{"formula": "N2 adsorbed on Mo(110) precovered with 5.3 CN per nm²", "case": "1.12 nm² cell", "xc": "rev-vdW-DF2", "nearest-neighbour N_ads–Mo_surf distance [Å]": 2.04, "nitrogen–nitrogen bond length in the adsorbate [Å]": 1.28}
{"formula": "N/β-Mo₂N(001) (bare surface)", "case": "θ = 0.69 nm⁻²", "xc": "rev-vdW-DF2", "remark": "the surface is metastable, as it has a lower form", "shortest interfacial N-Mo bond, adsorbate N to substrate Mo [Å]": 2.11}
{"formula": "(CH₃)₃CNH₂ on (110)-oriented tetragonal MoSi₂ with a mixed Mo/Si terminating layer", "xc": "rev-vdW-DF2", "nearest-neighbour N_ads–Mo_surf distance [Å]": 2.38, "longest C-C bond length in the adsorbate [Å]": 1.54, "length of the C–N bond in the adsorbed state [Å]": 1.51}